Computed values

LDA predicts that Hf-alloyed SrTiO$_{3}$ perovskite with 1 Hf on the Ti sublattice per 4 formula units ((111) film at -2% biaxial strain, space group P1, pseudocubic axes a ≤ b ≤ c, single domain at 0 K and fixed strain) (remark: the same calculation in r2SCAN+rVV10 missed its lab check; for one orientation of the dopants; the cell is polar, so this may be a frozen ferroelectric's response; omits the quantum motion that keeps real SrTiO3 non-polar) has a mean static dielectric constant ε$_{0}$ of 147, a static out-of-plane permittivity of 171, a static relative permittivity along the a axis of 192, a static permittivity in the b direction of 151 and a static dielectric tensor component ε$_{cc}$ of 96.8.
RPBE on rescaled r2SCAN geometries predicts that a free-standing 1.12 nm thick (110) film of Mo (Im-3m) (5 atomic layers) (remark: not checked against measurements) has an E − E$_{bulk}$ per atom at 0 K of 0.471 eV/atom and a surface excess energy based on nominal area at 0 K of 2.65 J/m2.
PBEsol on HSE06 geometries gives an O vacancy with added 2 H (charge +2; 0.1 Å into the monoclinic HfO2 from the interface; nearest its centre are O at 1.6 Å, H at 1.6 Å and Hf at 1.8 Å) in a stack of (001)-oriented monoclinic HfO$_{2}$ on amorphous SiO$_{2}$ (remark: atoms' shifts narrowly missed their lab check; one small model of the interface) an initial-state Si 2p BE with the defect minus that without it, for one atom 5.7 Å from the defect center of 0.45 eV.
LAK on r2SCAN geometries predicts that SiGe:In (F-43m, N_In = 8.7×10²⁰ cm⁻³, 3.7% of Si sites) (ordered alloy, periodically repeated neutral dopants, lattice constants fixed at the undoped r2SCAN values, no SOC) (remark: the same calculation in HSE06 missed its lab check) has a computed bandgap shift of the undoped host with the same number of holes and a uniform compensating background of 0.018 eV, a hole optical effective mass (undoped host, same hole concentration, jellium background) of 0.343 m₀ and an unscreened plasma frequency ħω_p (undoped host, same hole density, compensating jellium) of 1.87 eV.
RPBE//rev-vdW-DF2 predicts that AlH(CH$_{3}$)$_{2}$F(ads) + TiF$_{3}$(ads) → Ti(CH$_{3}$)F$_{3}$(ads) + AlH(CH$_{3}$)F(ads) on Al-terminated γ-TiAl(110) (remark: may include the slab's own magnetism; the barrier may be too low, as DFT didn't follow the whole path) has a reaction barrier referenced to the separately adsorbed reactants of 0.88 eV.
ωB97M-V//ωB97X-D3(BJ) gives dissociative electron attachment to gas-phase SBr$_{2}$ yielding Br⁻ and SBr (remark: not checked against measurements) a thermochemical onset at 0 K of -1.21 eV.
CCSD(T)//ωB97X-D3(BJ) gives the gas-phase dissociation SiPh → Si + Ph (remark: not checked against measurements) a BDE(0 K) of 3.54 eV.
r2SCAN+rVV10 gives the reaction OH* + BuNH2 → C4H10N* + H2O (BuNH2 = butylamine) on amorphous HfO2 with 6.7 OH per nm² (1.19 nm² cell) (remark: one patch of a glass that a learned potential made) a H–O separation at the saddle point for the bond that forms of 1.03 Å, a Hf–N separation at the saddle point for the bond that forms of 2.12 Å, a d$_{TS}$(N–H) of the bond cleaved in the reaction of 1.61 Å, a d$_{TS}$(Hf–O) of the bond cleaved in the reaction of 3.18 Å, a lower bound on the saddle-point imaginary frequency of 46 cm-1 and a ZPE(TS) − ZPE(separated reactants) of -0.02 eV.